Crystal & Symmetry & Functional & Result \\
\hline
CoO$_{6}$TeZn & P$\bar{3}$1c, trigonal & r²SCAN+U shifted to the HSE06 gap & computed blueshift of the absorption onset from the bandgap 0.02 eV; direct optical absorption onset E$_{onset}$ at 10 μm⁻¹ 2.84 eV; linear absorption coefficient (direct transitions, 589 nm) 0.00 per μm; ideal solar cell efficiency for a 0.5 μm thick absorber with direct absorption only 10.0 % \\
CaYMo2O6 & Pm & r²SCAN+U & ΔE to next VB (same spin) 0.00 eV \\